Simulation summary

formula & space group & functional & result \\
\hline
K$_3$ScU$_2$O$_9$ (potassium scandium uranium oxide) & P$\bar{3}$m1 & r2SCAN & electron occupation of the 5f subshell per uranium atom 2.5; centre of gravity of the occupied U 5f states with respect to the top of the valence band -1.97 eV; electron occupation of the 2p subshell per oxygen atom 4.7; centre of gravity of the occupied O 2p states with respect to the top of the valence band -1.95 eV \\
Ca$_4$Ga$_3$ intermetallic & R$\bar{3}$m & r2SCAN & electron occupation of the 4s subshell per gallium atom 1.6; occupied Ga 4s band center relative to the Fermi level -5.76 eV; electron occupation of the 4p subshell per gallium atom 3.0; occupied Ga 4p band center relative to the Fermi level -1.20 eV \\
Ca$_2$AuSn intermetallic & Fm$\bar{3}$m & r2SCAN & electron occupation of the 5d subshell per gold atom 9.8; occupied Au 5d band center relative to the Fermi level -4.13 eV; electron occupation of the 5s subshell per tin atom 1.7; occupied Sn 5s band center relative to the Fermi level -7.00 eV; electron occupation of the 5p subshell per tin atom 4.0; occupied Sn 5p band center relative to the Fermi level -1.46 eV \\
Mg$_2$MnSnO$_6$ (magnesium manganese tin oxide) & R3 & r2SCAN+U & electron occupation of the 2p subshell per oxygen atom 5.2; centre of gravity of the occupied O 2p states with respect to the top of the valence band -2.06 eV \\
Hf$_2$Au$_2$In intermetallic & P4$_2$/mnm & r2SCAN & electron occupation of the 5d subshell per hafnium atom 3.1; occupied Hf 5d band center relative to the Fermi level -2.92 eV; electron occupation of the 5d subshell per gold atom 9.4; occupied Au 5d band center relative to the Fermi level -6.07 eV; electron occupation of the 5s subshell per indium atom 1.2; occupied In 5s band center relative to the Fermi level -6.43 eV \\
Ag$_8$GaAl$_2$ intermetallic & C2/m & r2SCAN & electron occupation of the 3p subshell per aluminum atom 2.6; occupied Al 3p band center relative to the Fermi level -3.71 eV \\
V$_3$Cr$_8$Al intermetallic & P3m1 & r2SCAN & electron occupation of the 3d subshell per vanadium atom 3.8; occupied V 3d band center relative to the Fermi level -1.71 eV; electron occupation of the 3d subshell per chromium atom 5.2; occupied Cr 3d band center relative to the Fermi level -2.11 eV; electron occupation of the 3p subshell per aluminum atom 2.4; occupied Al 3p band center relative to the Fermi level -3.31 eV \\
C2H10Li2N2O8S2 & C2/c & r2SCAN+rVV10 & electron occupation of the 2p subshell per carbon atom 2.9; centre of gravity of the occupied C 2p states with respect to the top of the valence band -4.71 eV; electron occupation of the 2p subshell per oxygen atom 5.0; centre of gravity of the occupied O 2p states with respect to the top of the valence band -2.50 eV; electron occupation of the 2p subshell per nitrogen atom 3.9; centre of gravity of the occupied N 2p states with respect to the top of the valence band -6.75 eV \\